First-principles data

When fluorine incorporated in place of oxygen in an amorphous InGaZnO$_{4}$ network quenched at 270 kelvin per picosecond (O site with d(O–Ga) = 1.82 Å and d(O–In) = 2.14, 2.32 Å in the defect-free cell) is calculated with HSE06 (remark: a learned potential made the glass; not checked against measurements; one site in one model), the reaction energy of filling the O vacancy (negative if favourable) (from ½F2, charge 0 when empty and +1 when filled, Fermi level at the conduction band minimum) is -4.08 eV and the reaction energy of filling the O vacancy (negative if favourable) (from ½F2, charge +2 when empty and +1 when filled, Fermi level at the conduction band minimum) is -3.98 eV.